PBE run on Cu₉MnBaP₄ (space group C2/m) finished: E_f = -0.24 eV per atom